Simulation summary

DFT-PBEsol predicts that Hf2Nb4C3 in C2/m has a mean distance from Nb to its 3 nearest neighbours of 2.183 Å and a mean distance from Hf to its 3 nearest neighbours of 2.249 Å.